Calculated properties

HSE06+D3 gives SnTe2 [P21/c] a V/N of 38.5 Å³ per atom.
r²SCAN gives tetragonal TiCr$_{2}$Ag$_{9}$ [P4/mmm, tetragonal] a V/N of 17.3 Å³ per atom.